DFT results

Task: estimate the v2-sregTM result for hexagonal IrNi$_5$ (space group P-62m) (under 4 GPa pressure).
Answer: magnetic moment 0.69 μB/atom

Task: estimate the PBEsol result for orthorhombic KInSe (space group Cmcm).
Answer: lowest optical phonon at the zone centre (negative if imaginary) 49.96 cm⁻¹

Task: estimate the PBEsol+D3(BJ)-ATM result for monoclinic CaOF (space group C2/m) (+1.2% biaxial strain parallel to (001)).
Answer: electron effective mass 1.32 m_e

Task: estimate the HSE06 result for Pd2Te3 (space group R-3m).
Answer: density of states within about 0.2 eV of the Fermi level 0.461 states/eV per atom

Task: estimate the PBEsol result for U2NiZnSn2 (space group P-6m2) (+3% biaxial strain in the (0001) plane) (remark: doubtful: the result may have an error that comes from the set-up or the analysis).
Answer: largest spin moment on one atom 2.080 μB

Task: estimate the PBEsol+DMFT result for hexagonal MoSe$_2$ (space group P-6m2).
Answer: largest lasting moment of a d shell in the paramagnet 0.064 μB and largest instantaneous moment of a d shell 1.749 μB

Task: estimate the HSE06 result for orthorhombic Sc$_2$BiSe (space group Pmmn).
Answer: formation energy -1.27 eV/atom

Q: What does r²SCAN+D3(BJ) give for tetragonal CuBiSb (space group I4mm) (with the lattice vectors of CuInSb)?
A: The density of states within about 0.2 eV of the Fermi level is 0.529 states/eV per atom.